crystal & space group & system & theory & remark & smallest-magnitude principal value of the ¹¹⁵In hyperfine tensor [MHz] & ¹¹⁵In A-tensor principal component (middle in magnitude) [MHz] & principal ¹¹⁵In hyperfine coupling constant of largest magnitude [MHz] \\
\hline
zinc-blende InP & F-43m & vacancy of In, charge -2, spin 1/2, about C3v symmetry, nucleus: In with 4 P at 2.53 to 2.60 Å, 6.37 Å from the atom with the most spin, mean of 3 alike & hybrid DFT (HSE06) & the isotropic part lacks core polarization & 25.3 & 25.6 & 34.4 \\
c-silicon & - & substitutional indium dopant paired with oxygen in an interstitial position, charge 0, spin 1/2, about Cs symmetry, nucleus: In with 4 Si at 2.51 to 2.65 Å, part of the defect, 2.65 Å from the atom with the most spin & hybrid DFT (HSE06) & the isotropic part lacks core polarization & 16.0 & -265 & -273 \\
InGaZnO4 & P2/m & Re on Ga's site, Ga and Zn ordered in rows, charge +3, spin 1/2, about Cs symmetry, nucleus: In with 6 O at 2.11 to 2.36 Å, 3.72 Å from the atom with the most spin, mean of 2 alike & hybrid DFT (HSE06) & the isotropic part lacks core polarization & 9.94 & 10.2 & 13.7 \\
bixbyite indium(III) oxide & - & aluminum replacing indium, charge +1, spin 1/2, on the In site with 6 O at a mean 2.19 Å, about C2 symmetry, nucleus: In with 6 O at 2.12 to 2.34 Å, 2.34 Å from the atom with the most spin, mean of 2 alike & hybrid DFT (HSE06) & the isotropic part lacks core polarization & -34.1 & -34.6 & -38.8 \\